DFT results

Task: estimate the r2SCAN+rVV10 result for the (010) surface of NiAsS in Pca21 (11.2 Å film).
Answer: surface energy 0.93 J/m2

Q: What does PET-OMat-S (machine-learned potential) give for Cs₂BaCd₂Te₄(010) in C2/m, no. 12 (9.4 Å thick)?
A: The surface energy is 0.28 J/m2.